DFT results

| Formula | Symmetry | Case | Functional | Result |
|---|---|---|---|---|
| MgNi2O6Sb | R3 | - | r2SCAN+U | states at the Fermi level 0.21 per eV per atom |
| BrCuSe2 | P21/c | - | r2SCAN+rVV10 | electron mass within layers 1.1 m_e; electron density of states mass 1.3 m_e; effective density of conduction states at 300 K 3.7e+19 per cm³; distance to the next conduction band 0.02 eV; hole mass 1.6 m_e; hole mass within layers 1.2 m_e |
| Nb2Ni3Se8 | Pbam | - | r2SCAN | distance to the next valence band 0.00 eV |
| Co4Se8Sn | F-43m | - | r2SCAN | shear modulus 31.6 GPa; Young's modulus 81.9 GPa; Poisson ratio 0.30; density 6.02 g/cm³; hydrostatic bulk modulus 67.5 GPa; universal anisotropy index 0.77 |
| Al2Nb | Cmmm | - | r2SCAN | mean Bader basin volume (Nb) 20.2 Å³; mean Bader basin volume (Al) 14.1 Å³ |
| O6RuSr2Ti | P4/mmm | recoil-free γ-ray resonance absorption by ruthenium-99 | r2SCAN | isomer shift against Ru metal (Ru) -0.27 mm/s; quadrupole coupling (Ru) -0.28 mm/s; field gradient Vzz (Ru) -3.57 ×10²¹ V/m²; field gradient's asymmetry (Ru) 0.00 |
| Ca2PdSnO6 | P21/c | - | r2SCAN | electrons per atom (filled shells, Pd 4d) 7.9; band centre from the valence band top (filled shells, Pd 4d) -3.67 eV; electrons per atom (filled shells, Sn 5s) 0.6; band centre from the valence band top (filled shells, Sn 5s) -6.98 eV; electrons per atom (filled shells, Sn 5p) 0.9; band centre from the valence band top (filled shells, Sn 5p) -4.33 eV |
| Cu2NiO3 | Pmmn | - | r2SCAN+U shifted to the HSE06 gap | onset of direct absorption at 1 per μm 3.42 eV; computed onset above band gap 0.20 eV; onset of direct absorption at 10 per μm 3.47 eV; direct absorption at 589 nm 0.00 per μm; efficiency of an ideal solar cell 0.5 μm thick by direct absorption 1.5 % |
| CuAsTe | C2/m | - | r2SCAN | nearest neighbours (Cu–As) 2.39 Å; nearest neighbours (Cu–Te) 2.56 Å |
| RuY | P63/mmc | recoil-free γ-ray resonance absorption by ruthenium-99 | r2SCAN | isomer shift against Ru metal (Ru) 0.40 mm/s; quadrupole coupling (Ru) 0.77 mm/s; field gradient Vzz (Ru) 9.97 ×10²¹ V/m²; field gradient's asymmetry (Ru) 0.00 |
| KNpO4Sr | I4mm | - | r2SCAN+U | formation energy -2.96 eV per atom |
| Ir2Si2Zr | I4/mmm | - | r2SCAN | states at the Fermi level per eV per atom of its element (Zr 4d) 0.69; states at the Fermi level per eV per atom of its element (Ir 5d) 0.24; states at the Fermi level per eV per atom of its element (Si 3p) 0.10 |
| barium cadmium pyrophosphate | P-1 | - | r2SCAN shifted to the HSE06 gap | refractive index at long wavelengths 1.69; electronic permittivity 2.85; refractive index at 589 nm 1.70; birefringence at long wavelengths 0.016; birefringence at 589 nm 0.017; Abbe number 69 |
| PoS2Sc2 | Immm | - | HSE06 | computed band gap 1.05 eV |
| Ba3CdO9Pu2 | P-3m1 | - | r2SCAN | net magnetic moment 0.00 μB per atom |
| SrCaZn10 | Pmmm | - | r2SCAN | field gradient Vzz (Sr) 1.35 ×10²¹ V/m²; field gradient's asymmetry (Sr) 0.33; quadrupole coupling size (Sr) 9.97 MHz; highest NQR line (Sr) 1.65 MHz; field gradient Vzz (Ca) 0.84 ×10²¹ V/m²; field gradient's asymmetry (Ca) 0.32 |
| Y2Rh3PdGe4 | P-4m2 | - | r2SCAN | width of hyperbolic range 0.00 eV; mean interband ε2 from 800 to 2500 nm 43 |
| FLiO4SiSr2 | P21/m | - | HSE06 | computed band gap 6.73 eV |
| Mo5TiV6 | Cmmm | - | r2SCAN | nearest neighbours (V–Mo) 2.62 Å; nearest neighbours (Ti–V) 2.67 Å |
| Nb9Ni4Ge | I4/mcm | - | r2SCAN | elastic constant (C11) 317 GPa; elastic constant (C12) 159 GPa; elastic constant (C13) 119 GPa; elastic constant (C33) 349 GPa; elastic constant (C44) 90.9 GPa; elastic constant (C66) 116 GPa |
| As2FrO8Sb | P-3 | - | r2SCAN | electron density of states mass 0.64 m_e; effective density of conduction states at 300 K 1.3e+19 per cm³; distance to the next conduction band 2.15 eV; hole mass 4.8 m_e; hole density of states mass 17 m_e; effective density of valence states at 300 K 1.8e+21 per cm³ |
| AlAuBaIn2 | I4mm | - | r2SCAN | states at Fermi level with spin-orbit coupling 0.43 per eV per atom |
| Ga4MgPt2Sc | Amm2 | - | r2SCAN | electrons per atom (filled shells, Sc 3d) 1.8; band centre from the Fermi level (filled shells, Sc 3d) -2.32 eV; electrons per atom (filled shells, Pt 5d) 9.0; band centre from the Fermi level (filled shells, Pt 5d) -4.04 eV; electrons per atom (filled shells, Ga 4s) 1.2; band centre from the Fermi level (filled shells, Ga 4s) -6.95 eV |
| C12H6MnN2O4 | C2/c | - | r2SCAN+rVV10 | distance to the next valence band of its spin 0.00 eV |